{"compound": "Si₀.₅Ge₀.₅(100)-(2×1):H (one H bonded to each dimer atom)", "system": "band of the Hf-Si stretch of Si bonded to three Ge and Hf (mixed with the motion of the slab's own bonds; one mode per cell) at the reacting site after the step Si-H* + HfCl4 → Si-HfCl3* + HCl, 1.2 nm² surface cell", "method": "r2SCAN+rVV10", "remark": "one random arrangement of the alloy; the product may have lower forms; less sure, as it couples to atoms that were held", "fraction of the band's vibrational character from the assigned motion [%]": 46}